Simulation summary

CsRbHfF6 in P-31c, no. 163
functional: r2SCAN meta-GGA
ab-plane hole mass: 22 m_e
effective hole mass along the crystallographic c axis: 22 m_e

21R-SiC in R3m, no. 160
functional: r2SCAN meta-GGA
ab-plane hole mass: 1.1 m_e
effective hole mass along the crystallographic c axis: 1.5 m_e
expt.: SiC (4H, P63mc): hole mass = 1.75 m_e (along c, 298 K); SiC (6H, P63mc): hole mass = 0.66 m_e (in the basal plane)

ordered ZnTe0.8Se0.2 in P3m1, no. 156
functional: r²SCAN+rVV10
ab-plane hole mass: 0.56 m_e

K2TaI2Br4 in P-1, no. 2
functional: r²SCAN+rVV10
effective hole mass 12° away from the [101] direction: 2.0 m_e
effective mass of holes at 16° to the ac-plane normal: 7.2 m_e
effective hole mass 10° away from the [10−1] direction: 30 m_e

K3Sc3HfSe8 in R-3m, no. 166
functional: r²SCAN+rVV10
ab-plane hole mass: 0.38 m_e
effective hole mass along the crystallographic c axis: 7.6 m_e

Ba4CeS6 in R-3c, no. 167
functional: r²SCAN+rVV10
ab-plane hole mass: 2.9 m_e
effective hole mass along the crystallographic c axis: 5.1 m_e

BiFeO(AsO4) in P-1
functional: r²SCAN+U
effective hole mass 2° away from the [1−1−1] direction: 48 m_e

MgGeN2 in Cm, no. 8
functional: r2SCAN meta-GGA
hole effective mass along b: 0.49 m_e
hole eff. mass (2° from a): 14 m_e

Tl2Mg(SeO4)2·6H2O in P21/c, no. 14
functional: r2SCAN meta-GGA
hole effective mass mh* at 4° from the (001) normal: 3.1 m_e
hole eff. mass (4° from a): 5.4 m_e
hole effective mass along b: 6.6 m_e

Na3CeF7 in Cm, no. 8
functional: r2SCAN meta-GGA
effective mass of holes in the a direction: 6.9 m_e
hole effective mass along b: 8.7 m_e
out-of-plane hole effective mass (⊥ ab): 24 m_e

Mg3Si2O5(OH)4 in P63cm, no. 185
functional: r²SCAN+rVV10
ab-plane hole mass: 2.8 m_e

Ag2Cr3TaS8 in Pmna, no. 53
functional: r2SCAN meta-GGA
hole effective mass along b: 0.32 m_e
effective hole mass along the crystallographic c axis: 0.94 m_e
effective mass of holes in the a direction: 2.3 m_e

C4H13Cl2N5O2 in C2/c, no. 15
functional: r²SCAN+rVV10
hole effective mass mh* at 6° from the (001) normal: 3.7 m_e
hole eff. mass (6° from a): 5.8 m_e
hole effective mass along b: 9.5 m_e

RbHoSe2 in R-3m
functional: r²SCAN+rVV10
ab-plane hole mass: 0.49 m_e
effective hole mass along the crystallographic c axis: 3.5 m_e

Sr3P2O2S6 in P-3m1, no. 164
functional: r2SCAN meta-GGA
ab-plane hole mass: 0.54 m_e
effective hole mass along the crystallographic c axis: 11 m_e

Ca3SbP in Pmmn, no. 59
functional: r²SCAN+rVV10
hole effective mass along b: 0.29 m_e
effective mass of holes in the a direction: 2.2 m_e
effective hole mass along the crystallographic c axis: 5.0 m_e

CsZn4P3 in P4/mmm, no. 123
functional: r2SCAN meta-GGA
ab-plane hole mass: 0.46 m_e
effective hole mass along the crystallographic c axis: 3.5 m_e

wadeite (K2ZrSi3O9)
functional: r2SCAN meta-GGA
ab-plane hole mass: 9.2 m_e
effective hole mass along the crystallographic c axis: 3.3 m_e

Rb3K3MgCl8 in R-3m, no. 166
functional: r²SCAN+rVV10
ab-plane hole mass: 7.4 m_e
effective hole mass along the crystallographic c axis: 4.7 m_e

KZnAsSe3 in P21/m, no. 11
functional: r²SCAN+rVV10
hole effective mass along b: 0.31 m_e
effective mass of holes at 7° to the bc-plane normal: 1.9 m_e
hole effective mass mh* at 7° from [001]: 7.6 m_e

FeAsSe in P21, no. 4
functional: r2SCAN meta-GGA
hole eff. mass (14° from a): 2.2 m_e
hole effective mass along b: 3.1 m_e
hole effective mass mh* at 14° from the (001) normal: 7.2 m_e

ordered K0.5Na0.5GeCl3 in C2/c, no. 15
functional: r²SCAN+rVV10
hole eff. mass (5° from a): 0.88 m_e
hole effective mass mh* at 5° from the (001) normal: 6.2 m_e

CaMgCrO4F in C2/c, no. 15
functional: r²SCAN+U
hole eff. mass (3° from a): 4.9 m_e
hole effective mass mh* at 3° from the (001) normal: 42 m_e

Pb2(PO4)I in P21/c, no. 14
functional: r2SCAN meta-GGA
hole effective mass along b: 1.7 m_e
effective hole mass 15° away from the [10−1] direction: 4.2 m_e
effective hole mass 11° away from the [101] direction: 9.9 m_e